DFT results

TiWCoCu in Pmmm, +2% uniaxial strain along [001] by HISS => density of states within about 0.2 eV of the Fermi level 0.570 states/eV per atom, mean Fermi velocity 4.787 10⁵ m/s, energy relative to the unstrained cell 1.848 meV/atom, uniaxial stress, positive in tension 2.982 GPa
TaVCN in No. 186 by AM05 => density of states within about 0.2 eV of the Fermi level 0.421 states/eV per atom
Ga2NP in No. 156 by LDA (remark: doubtful: the average over energy may be far from the value at the Fermi level itself, and can even change the other way) => density of states within about 0.2 eV of the Fermi level 0.084 states/eV per atom
WPt2Ni in I-4m2, on the lattice of TaPt2Ni by HSE06 => density of states within about 0.2 eV of the Fermi level 0.394 states/eV per atom, spin polarisation near the Fermi level 14.69 %, largest spin moment on one atom 0.870 μB
ScNi4Ga in No. 65 by HSEsol => density of states within about 0.2 eV of the Fermi level 0.349 states/eV per atom
PbGe7 in I-42m by optPBE-vdW => density of states within about 0.2 eV of the Fermi level 0.047 states/eV per atom
Ir2NiAu2 in No. 166, at the lattice parameters of Ir2Cu2Ni by PBEsol => density of states within about 0.2 eV of the Fermi level 0.820 states/eV per atom
Ca3Au2 in No. 164 by r2SCAN => density of states within about 0.2 eV of the Fermi level 0.678 states/eV per atom, Drude plasma energy (mean over directions) 3.506 eV, Drude plasma energy (in the basal plane) 3.342 eV, Drude plasma energy (along c) 3.813 eV, resistivity times mean free path, ρλ (mean over directions) 20.73 10⁻¹⁶ Ω m², resistivity times mean free path, ρλ (in the basal plane) 22.71 10⁻¹⁶ Ω m²
TiIr2Al in No. 225 by AM05 => density of states within about 0.2 eV of the Fermi level 1.184 states/eV per atom, mean Fermi velocity 2.180 10⁵ m/s
NiRh2Ga3 in No. 123 by PBEsol => density of states within about 0.2 eV of the Fermi level 0.491 states/eV per atom, shear modulus (Hill average) 53.40 GPa, Young's modulus (Hill average) 146.9 GPa, elastic constant C11 238.5 GPa, elastic constant C12 161.4 GPa, elastic constant C13 185.3 GPa
Rh2PtIn in No. 139 by SCAN => density of states within about 0.2 eV of the Fermi level 1.259 states/eV per atom, mean Fermi velocity 2.212 10⁵ m/s
Ge3Sn3C2 in No. 160 by PBEsol => density of states within about 0.2 eV of the Fermi level 0.210 states/eV per atom